Relaxed structures from a DFT study of Ru substituting for Al at the coincidence interface of Al3Sc(111) with two sheets of graphene

They can include metastable forms and reference structures, such as a clean host or a free molecule. Learned potentials proposed many of the starting structures, and made any amorphous part.

A periodic cell (Al53C64RuSc18), relaxed in r2SCAN+rVV10 with the first 44 atoms held:
136
Lattice="8.6554 4.9972 0 -8.6554 4.9972 0 0 0 22.6063" pbc="T T T"
C -0.731 1.244 16.466
C 2.155 1.244 16.472
C -2.894 2.493 16.453
C -0.009 2.493 16.47
C 1.433 2.492 16.475
C 4.319 2.493 16.47
C -5.058 3.741 16.466
C -2.172 3.741 16.467
C -0.73 3.742 16.472
C 2.155 3.742 16.477
C 3.598 3.743 16.466
C 6.482 3.743 16.467
C -7.221 4.992 16.475
C -4.337 4.991 16.477
C -2.893 4.991 16.479
C -0.01 4.992 16.477
C 1.433 4.992 16.479
C 4.319 4.992 16.453
C 5.761 4.992 16.453
C 8.646 4.992 16.477
C -5.058 6.242 16.475
C -2.172 6.242 16.477
C -0.73 6.241 16.475
C 2.155 6.242 16.467
C 3.598 6.241 16.453
C 6.482 6.241 16.453
C -2.894 7.49 16.472
C -0.008 7.489 16.477
C 1.434 7.49 16.472
C 4.319 7.49 16.453
C -0.73 8.739 16.479
C 2.155 8.739 16.47
Al -2.2 2.061 20.087
Al 0.738 2.064 20.078
Al -6.503 4.604 20.078
Al -0.728 4.604 20.079
Al 5.04 4.607 20.087
Al -5.081 7.057 20.078
Al -2.149 7.057 20.079
Al 0.686 7.061 20.079
Al 3.625 7.058 20.087
Sc -3.615 4.575 20.22
Sc 2.155 4.575 20.22
Sc 7.925 4.575 20.22
Sc -0.734 2.916 0
Al -0.736 1.253 2.337
Sc 2.146 1.254 2.331
Al -5.059 3.757 2.342
Al -2.184 3.758 2.342
Al 0.703 3.753 2.341
Al 3.584 3.754 2.329
Al 6.482 3.753 2.332
Al -3.62 6.249 2.342
Al 2.15 6.249 2.332
Sc -0.735 6.251 2.329
Sc 5.037 6.252 2.329
Al 0.705 8.753 2.333
Al -2.173 2.093 4.719
Al 0.701 2.095 4.718
Al 3.587 2.087 4.695
Al -6.509 4.594 4.704
Sc -3.618 4.586 4.74
Al -0.732 4.59 4.718
Sc 2.145 4.592 4.702
Al 5.031 4.585 4.691
Sc 7.915 4.591 4.706
Al -2.177 7.079 4.708
Al 0.701 7.094 4.701
Al 3.595 7.09 4.703
Sc 5.016 2.915 7.043
Al 3.571 5.408 7.025
Al 0.661 0.434 7.111
Al -3.609 2.914 7.125
Sc -0.741 2.952 7.114
Al 2.138 2.962 7.105
Al -5.045 5.408 7.111
Al 0.721 5.422 7.098
Al 6.467 5.425 7.064
Sc 2.136 7.946 7.055
Al -0.747 7.964 7.098
Al -2.203 5.413 7.152
Ru 4.942 6.142 8.957
Sc 2.164 1.27 9.406
Sc -0.7 6.298 9.429
Al -0.882 1.196 9.485
Al -4.93 3.629 9.472
Al 3.603 3.827 9.5
Al 6.409 3.857 9.473
Al -3.543 6.202 9.545
Al 2.294 6.234 9.479
Al 0.647 8.828 9.51
Al 0.775 3.877 9.566
Sc -2.181 3.644 10.669
C -0.753 1.108 13.023
C -2.926 2.36 12.966
C -1.477 2.36 12.967
C 1.409 2.366 13.05
C -5.095 3.615 13.025
C -3.65 3.615 12.971
C -0.753 3.614 12.969
C 0.693 3.616 13.016
C -2.925 4.869 12.973
C -1.478 4.868 12.957
C 1.409 4.864 13.04
C 5.733 4.864 13.041
C 7.176 4.863 13.046
C -3.648 6.122 13.022
C -0.753 6.122 12.99
C 0.686 6.115 13.029
C 3.57 6.112 13.041
C 5.007 6.106 13.015
C -2.923 7.365 13.042
C -1.48 7.366 13.03
C 2.846 7.363 13.045
C 0.684 1.114 13.057
C 2.848 2.366 13.065
C 3.57 3.616 13.058
C 5.011 3.616 13.054
C -7.25 4.864 13.07
C -5.81 4.864 13.058
C 2.849 4.864 13.055
C -5.086 6.116 13.053
C 1.406 7.364 13.056
C -0.757 8.613 13.057
C 0.683 8.612 13.063
Al 0.732 0.431 22.53
Al -3.618 2.89 22.534
Al 2.151 2.887 22.532
Al -5.08 5.426 22.533
Al -2.155 5.427 22.531
Al 0.688 5.427 22.529
Al 3.616 5.427 22.529
Al 6.462 5.426 22.531
Al -0.734 7.886 22.532
Sc 5.038 2.916 22.603
Sc 2.154 7.912 22.603

A periodic cell (Al54C64Sc18), relaxed in r2SCAN+rVV10 with the first 44 atoms held:
136
Lattice="8.6554 4.9972 0 -8.6554 4.9972 0 0 0 22.6063" pbc="T T T"
C -0.731 1.244 16.466
C 2.155 1.244 16.472
C -2.894 2.493 16.453
C -0.009 2.493 16.47
C 1.433 2.492 16.475
C 4.319 2.493 16.47
C -5.058 3.741 16.466
C -2.172 3.741 16.467
C -0.73 3.742 16.472
C 2.155 3.742 16.477
C 3.598 3.743 16.466
C 6.482 3.743 16.467
C -7.221 4.992 16.475
C -4.337 4.991 16.477
C -2.893 4.991 16.479
C -0.01 4.992 16.477
C 1.433 4.992 16.479
C 4.319 4.992 16.453
C 5.761 4.992 16.453
C 8.646 4.992 16.477
C -5.058 6.242 16.475
C -2.172 6.242 16.477
C -0.73 6.241 16.475
C 2.155 6.242 16.467
C 3.598 6.241 16.453
C 6.482 6.241 16.453
C -2.894 7.49 16.472
C -0.008 7.489 16.477
C 1.434 7.49 16.472
C 4.319 7.49 16.453
C -0.73 8.739 16.479
C 2.155 8.739 16.47
Al -2.2 2.061 20.087
Al 0.738 2.064 20.078
Al -6.503 4.604 20.078
Al -0.728 4.604 20.079
Al 5.04 4.607 20.087
Al -5.081 7.057 20.078
Al -2.149 7.057 20.079
Al 0.686 7.061 20.079
Al 3.625 7.058 20.087
Sc -3.615 4.575 20.22
Sc 2.155 4.575 20.22
Sc 7.925 4.575 20.22
Al -0.735 1.258 2.336
Sc 2.148 1.257 2.328
Al -5.056 3.758 2.336
Al -2.18 3.758 2.338
Al 0.707 3.755 2.331
Al 3.588 3.756 2.325
Al 6.48 3.752 2.329
Al -3.617 6.248 2.33
Sc -0.73 6.251 2.329
Al 2.154 6.253 2.327
Sc 5.038 6.253 2.349
Al 0.704 8.757 2.322
Al -2.171 2.093 4.729
Al 0.703 2.097 4.712
Al 3.587 2.091 4.69
Al -6.503 4.602 4.696
Sc -3.617 4.587 4.731
Al -0.732 4.587 4.711
Sc 2.151 4.599 4.698
Al 5.035 4.587 4.71
Sc 7.917 4.588 4.701
Al -2.172 7.08 4.696
Al 0.708 7.089 4.69
Al 3.604 7.092 4.72
Sc -3.629 7.871 7.011
Sc 2.114 7.966 7.017
Al 0.668 0.441 7.101
Sc -0.701 2.96 7.087
Al 2.157 2.976 7.104
Al -5.069 5.42 7.098
Al 0.736 5.436 7.094
Al 3.602 5.441 7.138
Al 6.462 5.428 7.147
Al -0.75 7.947 7.087
Al -3.609 2.921 7.215
Al -2.201 5.383 7.158
Sc 2.144 1.29 9.421
Al 6.476 3.771 9.442
Sc -0.714 6.278 9.436
Al 2.192 6.271 9.436
Al -0.83 1.178 9.48
Al -5.026 3.726 9.476
Al 3.599 3.81 9.483
Al 0.786 3.889 9.533
Al -3.573 6.198 9.522
Al 0.667 8.813 9.527
Al 5.031 6.241 9.597
Sc -2.186 3.65 10.648
C -0.76 1.128 13.032
C -2.932 2.38 12.971
C -1.484 2.38 12.979
C -5.101 3.635 13.035
C -3.656 3.635 12.983
C -0.759 3.633 12.977
C 0.685 3.634 13.025
C -2.932 4.887 12.98
C -1.485 4.887 12.956
C 1.401 4.883 13.045
C 5.726 4.881 13.045
C -3.655 6.14 13.029
C -0.76 6.141 12.989
C 0.68 6.135 13.03
C 3.561 6.131 13.046
C 5 6.125 13.018
C -2.93 7.384 13.046
C -1.487 7.385 13.029
C 0.677 1.133 13.063
C 1.401 2.385 13.058
C 2.841 2.385 13.073
C 3.563 3.634 13.069
C 5.003 3.633 13.062
C -7.257 4.883 13.079
C -5.817 4.883 13.065
C 2.841 4.882 13.063
C 7.169 4.882 13.051
C -5.093 6.134 13.061
C 1.399 7.383 13.06
C 2.839 7.382 13.051
C -0.764 8.632 13.06
C 0.677 8.631 13.069
Al 0.733 0.434 22.528
Al -3.616 2.891 22.537
Al 2.152 2.888 22.531
Al -5.077 5.426 22.533
Al -2.152 5.428 22.531
Al 0.691 5.427 22.529
Al 3.618 5.43 22.532
Al 6.462 5.428 22.535
Al -0.733 7.885 22.53
Sc -0.731 2.917 22.597
Sc 5.038 2.915 22.593
Sc 2.154 7.916 22.594

A slab (Al53C64RuSc18), relaxed in r2SCAN+rVV10 with the first 44 atoms held:
136
Lattice="8.6554 4.9972 0 -8.6554 4.9972 0 0 0 32.02" pbc="T T F"
C -2.894 2.493 9.842
C 4.319 4.992 9.841
C 5.761 4.992 9.842
C 3.598 6.241 9.842
C 6.482 6.241 9.841
C 4.319 7.49 9.841
C -0.731 1.244 9.855
C 2.155 1.244 9.86
C -0.009 2.493 9.859
C 1.433 2.492 9.864
C 4.319 2.493 9.859
C -5.058 3.741 9.855
C -2.172 3.741 9.856
C -0.73 3.742 9.86
C 2.155 3.742 9.866
C 3.598 3.743 9.855
C 6.482 3.743 9.856
C -7.221 4.992 9.864
C -4.337 4.991 9.866
C -2.893 4.991 9.867
C -0.01 4.992 9.865
C 1.433 4.992 9.867
C 8.646 4.992 9.866
C -5.058 6.242 9.864
C -2.172 6.242 9.865
C -0.73 6.241 9.863
C 2.155 6.242 9.856
C -2.894 7.49 9.86
C -0.008 7.489 9.865
C 1.434 7.49 9.86
C -0.73 8.739 9.867
C 2.155 8.739 9.859
Al -2.2 2.061 13.476
Al 0.738 2.064 13.467
Al -6.503 4.604 13.467
Al -0.728 4.604 13.467
Al 5.04 4.607 13.476
Al -5.081 7.057 13.467
Al -2.149 7.057 13.467
Al 0.686 7.061 13.467
Al 3.625 7.058 13.476
Sc -3.615 4.575 13.609
Sc 2.155 4.575 13.609
Sc 7.925 4.575 13.609
C 0.093 0.151 6.481
C -2.071 1.4 6.48
C 0.813 1.4 6.481
C 2.256 1.4 6.481
C -4.235 2.65 6.48
C -1.351 2.649 6.48
C 0.092 2.65 6.481
C 2.977 2.649 6.481
C 4.42 2.65 6.481
C -6.399 3.899 6.481
C -3.515 3.898 6.481
C -2.071 3.899 6.481
C 0.813 3.898 6.481
C 2.256 3.899 6.481
C 5.141 3.898 6.48
C 6.584 3.899 6.481
C -5.678 5.148 6.481
C -4.235 5.148 6.481
C -1.351 5.148 6.481
C 0.092 5.148 6.481
C 2.977 5.148 6.48
C 4.42 5.148 6.479
C 7.305 5.148 6.48
C -3.515 6.397 6.481
C -2.071 6.397 6.481
C 0.813 6.397 6.481
C 2.256 6.397 6.48
C 5.141 6.397 6.479
C -1.351 7.646 6.481
C 0.092 7.647 6.481
C 2.977 7.646 6.48
C 0.813 8.896 6.481
Al 0.727 0.43 15.911
Al -3.618 2.887 15.914
Al 2.152 2.888 15.908
Al -5.084 5.428 15.91
Al -2.15 5.43 15.909
Al 0.694 5.426 15.91
Al 3.618 5.428 15.907
Al 6.46 5.426 15.909
Al -0.732 7.887 15.908
Sc -0.737 2.914 15.978
Sc 5.038 2.915 15.971
Sc 2.158 7.912 15.979
Al -0.745 1.254 18.31
Sc 2.14 1.256 18.303
Al -5.062 3.751 18.324
Al -2.179 3.751 18.322
Al 0.712 3.757 18.302
Al 3.587 3.757 18.299
Al 6.483 3.756 18.3
Al -3.62 6.25 18.304
Sc -0.725 6.252 18.303
Al 2.16 6.252 18.309
Sc 5.036 6.252 18.309
Al 0.701 8.754 18.302
Al 0.683 2.095 20.664
Al 3.588 2.086 20.667
Al -6.515 4.595 20.666
Sc -3.621 4.604 20.663
Al -0.728 4.594 20.665
Sc 2.158 4.591 20.664
Al 5.034 4.586 20.652
Sc 7.909 4.591 20.664
Al -2.174 7.082 20.666
Al 0.731 7.093 20.663
Al -2.244 2.105 20.769
Al 3.659 7.103 20.769
Al 0.677 0.426 23.049
Ru -3.621 2.904 23.047
Sc -0.723 2.94 23.026
Sc 5.035 2.929 22.98
Al 2.164 2.976 23.041
Al 0.736 5.422 23.049
Al 3.634 5.493 23.027
Al 6.435 5.492 23.026
Sc 2.135 7.937 23.026
Al -0.751 7.974 23.041
Al -4.991 5.332 23.06
Al -2.251 5.333 23.059
Sc 2.162 1.285 25.316
Sc -0.745 6.284 25.314
Sc 5.036 6.303 25.343
Al -4.997 3.785 25.38
Al -2.24 3.786 25.381
Al 3.57 3.794 25.437
Al 6.501 3.794 25.44
Al -0.702 1.245 25.541
Al 0.724 3.796 25.498
Al 2.117 6.241 25.538
Al -3.619 6.29 25.469
Al 0.688 8.792 25.502

A slab (Al53C64RuSc18), relaxed in r2SCAN+rVV10 with the first 44 atoms held:
136
Lattice="8.6554 4.9972 0 -8.6554 4.9972 0 0 0 32.02" pbc="T T F"
C -2.894 2.493 9.842
C 4.319 4.992 9.841
C 5.761 4.992 9.842
C 3.598 6.241 9.842
C 6.482 6.241 9.841
C 4.319 7.49 9.841
C -0.731 1.244 9.855
C 2.155 1.244 9.86
C -0.009 2.493 9.859
C 1.433 2.492 9.864
C 4.319 2.493 9.859
C -5.058 3.741 9.855
C -2.172 3.741 9.856
C -0.73 3.742 9.86
C 2.155 3.742 9.866
C 3.598 3.743 9.855
C 6.482 3.743 9.856
C -7.221 4.992 9.864
C -4.337 4.991 9.866
C -2.893 4.991 9.867
C -0.01 4.992 9.865
C 1.433 4.992 9.867
C 8.646 4.992 9.866
C -5.058 6.242 9.864
C -2.172 6.242 9.865
C -0.73 6.241 9.863
C 2.155 6.242 9.856
C -2.894 7.49 9.86
C -0.008 7.489 9.865
C 1.434 7.49 9.86
C -0.73 8.739 9.867
C 2.155 8.739 9.859
Al -2.2 2.061 13.476
Al 0.738 2.064 13.467
Al -6.503 4.604 13.467
Al -0.728 4.604 13.467
Al 5.04 4.607 13.476
Al -5.081 7.057 13.467
Al -2.149 7.057 13.467
Al 0.686 7.061 13.467
Al 3.625 7.058 13.476
Sc -3.615 4.575 13.609
Sc 2.155 4.575 13.609
Sc 7.925 4.575 13.609
C -1.036 0.687 6.466
C 0.407 0.688 6.467
C -3.2 1.937 6.465
C -1.757 1.937 6.465
C 1.128 1.937 6.467
C 2.571 1.937 6.467
C -5.364 3.186 6.466
C -3.921 3.186 6.465
C -1.036 3.186 6.467
C 0.407 3.186 6.467
C 3.291 3.186 6.467
C 4.735 3.186 6.466
C -7.528 4.435 6.467
C -6.085 4.436 6.466
C -3.2 4.435 6.467
C -1.757 4.436 6.467
C 1.127 4.435 6.467
C 2.571 4.436 6.467
C 5.455 4.435 6.466
C 6.898 4.436 6.466
C -5.364 5.684 6.467
C -3.921 5.685 6.467
C -1.036 5.684 6.467
C 0.407 5.685 6.467
C 3.291 5.684 6.466
C 4.735 5.685 6.465
C -3.2 6.934 6.467
C -1.757 6.934 6.467
C 1.128 6.934 6.467
C 2.571 6.934 6.466
C -1.036 8.183 6.467
C 0.407 8.183 6.467
Al 0.73 0.432 15.909
Al -3.618 2.887 15.91
Al 2.151 2.887 15.909
Al -5.082 5.427 15.908
Al -2.152 5.428 15.908
Al 0.688 5.427 15.908
Al 3.616 5.428 15.91
Al 6.459 5.429 15.909
Al -0.733 7.885 15.911
Sc -0.732 2.916 15.981
Sc 5.038 2.917 15.972
Sc 2.151 7.912 15.972
Al -0.736 1.25 18.31
Sc 2.15 1.254 18.3
Al -5.062 3.753 18.303
Al -2.179 3.753 18.308
Al 0.711 3.757 18.31
Al 3.588 3.755 18.307
Al 6.479 3.755 18.31
Al -3.619 6.251 18.302
Sc -0.737 6.25 18.306
Al 2.149 6.252 18.31
Sc 5.035 6.254 18.306
Al 0.704 8.753 18.307
Al -2.189 2.085 20.674
Al 0.711 2.088 20.665
Al 3.591 2.097 20.668
Al -6.512 4.584 20.666
Sc -3.628 4.592 20.659
Al -0.736 4.6 20.674
Sc 2.154 4.597 20.679
Al 5.034 4.585 20.677
Sc 7.915 4.581 20.68
Al -2.178 7.082 20.676
Al 0.709 7.089 20.675
Al 3.596 7.089 20.677
Sc -0.731 2.921 23.015
Sc 5.026 2.914 23.028
Al -5.061 5.42 23.018
Sc 2.154 7.934 23.029
Al 0.684 0.396 23.065
Al -3.586 2.965 23.086
Al 2.164 2.962 23.066
Al -2.194 5.371 23.085
Al 0.751 5.421 23.064
Al 3.592 5.427 23.074
Al 6.499 5.385 23.064
Al -0.742 7.924 23.076
Ru -2.096 3.707 25.143
Sc -6.464 6.232 25.339
Al -4.877 3.78 25.407
Al -3.547 6.084 25.41
Sc -0.733 6.211 25.399
Sc 5.076 6.277 25.399
Al -0.731 1.294 25.461
Al 0.68 3.739 25.464
Al 3.551 3.776 25.518
Al 2.176 6.241 25.518
Al -2.153 8.738 25.519
Al 0.671 8.781 25.522

A slab (Al54C64Sc18), relaxed in r2SCAN+rVV10 with the first 44 atoms held:
136
Lattice="8.6554 4.9972 0 -8.6554 4.9972 0 0 0 32.02" pbc="T T F"
C -2.894 2.493 9.842
C 4.319 4.992 9.841
C 5.761 4.992 9.842
C 3.598 6.241 9.842
C 6.482 6.241 9.841
C 4.319 7.49 9.841
C -0.731 1.244 9.855
C 2.155 1.244 9.86
C -0.009 2.493 9.859
C 1.433 2.492 9.864
C 4.319 2.493 9.859
C -5.058 3.741 9.855
C -2.172 3.741 9.856
C -0.73 3.742 9.86
C 2.155 3.742 9.866
C 3.598 3.743 9.855
C 6.482 3.743 9.856
C -7.221 4.992 9.864
C -4.337 4.991 9.866
C -2.893 4.991 9.867
C -0.01 4.992 9.865
C 1.433 4.992 9.867
C 8.646 4.992 9.866
C -5.058 6.242 9.864
C -2.172 6.242 9.865
C -0.73 6.241 9.863
C 2.155 6.242 9.856
C -2.894 7.49 9.86
C -0.008 7.489 9.865
C 1.434 7.49 9.86
C -0.73 8.739 9.867
C 2.155 8.739 9.859
Al -2.2 2.061 13.476
Al 0.738 2.064 13.467
Al -6.503 4.604 13.467
Al -0.728 4.604 13.467
Al 5.04 4.607 13.476
Al -5.081 7.057 13.467
Al -2.149 7.057 13.467
Al 0.686 7.061 13.467
Al 3.625 7.058 13.476
Sc -3.615 4.575 13.609
Sc 2.155 4.575 13.609
Sc 7.925 4.575 13.609
C -0.756 1.282 6.479
C 0.687 1.282 6.479
C -2.92 2.531 6.478
C -1.476 2.532 6.478
C 1.408 2.531 6.479
C 2.851 2.531 6.479
C -5.084 3.781 6.479
C -3.64 3.781 6.478
C -0.756 3.78 6.479
C 0.687 3.781 6.479
C 3.572 3.78 6.479
C 5.015 3.781 6.478
C -7.248 5.03 6.479
C -5.804 5.03 6.479
C -2.92 5.03 6.479
C -1.476 5.03 6.479
C 1.408 5.03 6.479
C 2.851 5.03 6.478
C 5.736 5.03 6.478
C 7.179 5.03 6.478
C -5.084 6.279 6.479
C -3.64 6.279 6.479
C -0.756 6.279 6.48
C 0.687 6.279 6.479
C 3.572 6.279 6.478
C 5.015 6.279 6.477
C -2.92 7.528 6.479
C -1.476 7.529 6.479
C 1.408 7.528 6.479
C 2.851 7.529 6.478
C -0.756 8.778 6.479
C 0.687 8.778 6.479
Al 0.732 0.431 15.909
Al -3.618 2.888 15.911
Al 2.152 2.887 15.91
Al -5.081 5.427 15.909
Al -2.153 5.428 15.909
Al 0.689 5.427 15.909
Al 3.617 5.428 15.91
Al 6.46 5.427 15.91
Al -0.733 7.884 15.91
Sc -0.732 2.916 15.972
Sc 5.037 2.916 15.972
Sc 2.152 7.913 15.972
Al -0.735 1.254 18.308
Sc 2.151 1.254 18.301
Al -5.062 3.753 18.309
Al -2.18 3.754 18.308
Al 0.709 3.753 18.309
Al 3.59 3.754 18.308
Al 6.478 3.753 18.309
Al -3.62 6.251 18.307
Sc -0.734 6.251 18.301
Al 2.151 6.251 18.307
Sc 5.036 6.251 18.302
Al 0.705 8.751 18.307
Al -2.179 2.09 20.669
Al 0.709 2.09 20.67
Al 3.591 2.09 20.669
Al -6.507 4.589 20.67
Sc -3.622 4.59 20.677
Al -0.736 4.589 20.67
Sc 2.148 4.59 20.677
Al 5.034 4.589 20.67
Sc 7.919 4.59 20.677
Al -2.176 7.087 20.67
Al 0.706 7.088 20.669
Al 3.594 7.087 20.67
Sc -0.738 2.927 23.008
Sc 5.032 2.927 23.008
Sc 2.147 7.925 23.008
Al 0.681 0.415 23.068
Al -3.623 2.957 23.067
Al 2.147 2.957 23.067
Al -5.044 5.413 23.068
Al -2.204 5.412 23.068
Al 0.726 5.413 23.068
Al 3.567 5.412 23.068
Al 6.496 5.413 23.068
Al -0.738 7.954 23.067
Sc 2.144 1.268 25.352
Sc -0.741 6.265 25.352
Sc 5.03 6.266 25.352
Al -0.74 1.243 25.52
Al -5.045 3.779 25.52
Al -2.206 3.779 25.52
Al 0.725 3.779 25.52
Al 3.564 3.779 25.52
Al 6.495 3.779 25.52
Al -3.625 6.24 25.52
Al 2.145 6.24 25.52
Al 0.679 8.776 25.52
